Simulation summary

compound & symmetry & case & theory & remark & result \\
\hline
P-4m2 GaAlAs$_2$ doped with 1.4×10²¹ cm⁻³ Si (12.5% of the Al sites) & - & long-range-ordered alloy, regularly spaced neutral dopants, constrained to the pristine r2SCAN cell, no SO coupling & r2SCAN & the same calculation in HSE06 missed its lab check & computed Δ(E$_C$ − E$_V$) on doping for the host-like band edges -0.015 eV \\
Si–O bond cleavage in Si(OH)$_3$-OSi(OH)$_3$ (a cluster model of SiO$_2$) by H$_3$PO$_4$ in aqueous solution & - & no explicit water beyond the model, etchant concentration 1 mol·L⁻¹, associative mechanism & ωB97M-V/SMD//B3LYP-D4 & this method missed its lab check & free energy of the pre-reaction complex with respect to the isolated reactants at 25 °C -3.7 kJ/mol; ΔG at 25 °C from the separated reactants to the first transition state (Si–O bond formation with hydrogen transfer) 76.0 kJ/mol; ΔG(INT) vs. separated reactants (adduct, 25 °C) 66.4 kJ/mol; relative Gibbs energy of the post-reaction complex (25 °C, separated reactants as zero) 20.5 kJ/mol \\
Pd-for-Cu substitution in amorphous Cu$_{50}$Zr$_{50}$ & - & site average & r2SCAN & not checked against measurements; a learned potential made the glass & substitutional energy with respect to bulk palladium and bulk copper -0.91 eV \\
bixbyite In$_2$O$_3$ & - & C$_{O}$-Zn$_{In}$ associate, charge +3, on the In site with 6 O at 2.13 to 2.23 Å, atom: Zn with 1 C at 1.91 Å and 3 O at 1.95 to 1.98 Å, part of the defect & r²SCAN ΔSCF & such values missed their lab check, which had only other elements & Zn 2p XPS chemical shift vs. Zn on the In site (q = -1) 1.84 eV; initial-state term of ΔE$_B$(Zn 2p) (reference: Zn on the In site, defect charge -1) 2.82 eV; final-state component of the Zn 2p CLS (vs. Zn_In with q = -1) -0.98 eV \\
the reaction MoCp2* → Mo(Cp)* + (Cp)* on Mo(321) & - & - & harmonic transition-state theory on rev-vdW-DF2 & this method missed its lab check on barriers; an adsorbate's ring lies on the surface, and has nearly left its metal; the barrier may be too low, as DFT didn't follow the whole path & log10 of the forward rate constant in s⁻¹ at 200 °C 10.6; log10 of the forward rate constant in s⁻¹ at 300 °C 11.0; log10 of the forward rate constant in s⁻¹ at 400 °C 11.3 \\
Si$_{30}$B$_8$O$_{72}$ model of borosilicate glass with four B for every 15 Si & - & reaction Si-O + NH3 → Si-NH2 + H-O of one molecule with one Si-O bond, one 1.62 Å bond chosen for a low-energy saddle point, first coordination shell 4 O around the attacked Si and 1 B + 1 Si around the leaving O, whose bond angle is 126° & r²SCAN+rVV10 & barely checked against measurements; the glass is a bond-switching model; probably about 0.2 eV too low, to judge by coupled cluster on molecules; the highest of 2 saddles; a higher saddle may lie on the way & transition state energy E$_{TS}$ (referenced to the free gas and pristine glass) 0.67 eV; barrier to reaction from the molecule's energetically most favourable state beside the bond 0.94 eV \\
CrO$_2$Cl$_2$ + SiH$_2$I$_2$ → CrO$_2$ClI + SiH$_2$ClI (gas-phase ligand exchange) & - & - & PBE0-D3(BJ)//ωB97X-D3(BJ) & not checked against measurements & singlet TS enthalpy relative to isolated reactants (T = 298 K) 90.1 kJ/mol \\
splitting of AlH(CH$_3$)$_2$* into AlH(CH$_3$)* and CH$_3$* on the aluminum-terminated (110) face of Al$_3$Ta already carrying 5.7 adsorbed iodine atoms per square nanometer & - & surface cell area 1.4 nm² & RPBE//rev-vdW-DF2 & the layer rearranges into a higher form than its reference, and a lower one may exist; any barrier to entering the layer is left out; only an estimate, as no saddle converged; further bonds break past the saddle & TS energy vs. gas-phase reactant 0.18 eV \\
alpha-quartz SiO$_2$ & - & B$_{Si}$-Li$_{i}$ associate, charge state +1, total spin 1/2, approximate point group C1 & DD-PBE0 on HSE06 geometries & - & integrated spin density summed over all B sites 0.00 electrons; integrated spin density summed over all Li sites 0.00 electrons; integrated spin density summed over all O sites 1.01 electrons; integrated spin density summed over all Si sites -0.01 electrons \\
Si on Al's site near the interface of amorphous Al2O3 on amorphous SiO2 & - & 1.7 Å into the amorphous Al2O3 from interface 2, at a site bonded to 4 O, Fermi level at the VBM of amorphous Al2O3, against Si and fcc Al & HSE06 & one site in one model; includes a wider rearrangement of the stack; not converged with the cell's size; a hybrid's energy for a metal is a doubtful reference; not checked against measurements & defect formation energy in charge state +1 -2.14 eV \\
O vacancy with added 2 H near the interface of amorphous Al2O3 on SnO(001) & - & in the SnO, 2.7 Å away from interface 1 & r²SCAN+rVV10 & one site in one model; includes a wider rearrangement of the stack; a lower state of another sort isn't counted; the passivant doesn't stay bonded at the defect; not checked against measurements & passivation reaction energy relative to H$_2$ molecules, with the Fermi level at SnO midgap (negative if exothermic) 0.10 eV \\
ZrO$_2$:Sc,W (12.5 and 6.25 cat%, respectively) in the monoclinic P21/c phase & - & zero pressure, one Zr$_{26}$Sc$_4$W$_2$O$_{64}$ SQS & r2SCAN & - & mean static k value at fixed strain 21.1; smallest principal component of the clamped static dielectric tensor 16.9; intermediate principal value of the clamped static dielectric tensor 22.0; largest principal static dielectric constant at fixed strain 24.3 \\
the reaction CHCCHCC* → CHCCHC* + C* on Ir(100) & - & - & RPBE//rev-vdW-DF2 & not checked against measurements & surface reaction energy ΔE, each adsorbate in its own cell -0.61 eV \\
Cl-covered Ge(001)-2×1 & - & reaction GeCl2(g) + Cl* → GeCl3* (insertion in a surface bond) at a surface Ge atom, 2.56 nm² cell & r²SCAN+rVV10 & - & zero-point vibrational energy (ZPVE) correction to the barrier height, measured from the adsorbed state 0.00 eV; ZPE contribution to the saddle-point energy relative to the separated reactants 0.02 eV; zero-point vibrational energy (ZPVE) correction to the adsorption energy of the reactant before it reacts 0.01 eV; zero-point vibrational energy (ZPVE) correction to the reaction energy of the product relative to the separated reactants 0.05 eV \\
B-Nb$_2$O$_5$ & - & vanadium replacing niobium & r2SCAN & this charge state isn't settled & closest vanadium–oxygen distance, charge state +4 1.63 Å; Δr(V) from the lattice site, q = +4 0.40 Å; closest vanadium–oxygen distance, charge state +2 1.66 Å; Δr(V) from the lattice site, q = +2 0.16 Å \\
monoclinic ZrO$_2$ & P2$_1$/c, No. 14 & Mg$_{Zr}$-Ti$_{Zr}$ associate, charge -1, spin 1/2, about C1 symmetry, nucleus: Zr with 7 O at 2.03 to 2.26 Å, 2.21 Å from the atom with the most spin & PBEsol on HSE06 geometries & this charge is never the stable one; the isotropic part lacks core polarization & ⁹¹Zr anisotropic hyperfine coupling constant b (A∥ = a + 2b) 0.40 MHz \\